Simulation summary

When the gas-phase reaction Si(CH3)3(N(CH3)2) + Si(CH3)(OSiH3)3 → Si(CH3)4 + Si(OSiH3)3(N(CH3)2) (second reactant: a molecular model of a methyl; surface modeled: a low-k organosilicate) is calculated with ωB97M-V//ωB97X-D3(BJ), the Eckart tunnelling correction κ for the highest-energy TS at 100 °C is 1, the Eckart tunnelling correction κ for the highest-energy TS at 200 °C is 1, the Eckart tunnelling correction κ for the highest-energy TS at 300 °C is 1 and the Eckart tunnelling correction κ for the highest-energy TS at 400 °C is 1.
When the homogeneous gas-phase protolytic reaction between ZrCl4 and H2O2 producing Zr(OOH)Cl3 and HCl is calculated with ωB97M-V//ωB97X-D3(BJ), the Eckart tunnelling correction κ for the highest-energy TS at 100 °C is 1, the Eckart tunnelling correction κ for the highest-energy TS at 200 °C is 1, the Eckart tunnelling correction κ for the highest-energy TS at 300 °C is 1 and the Eckart tunnelling correction κ for the highest-energy TS at 400 °C is 1.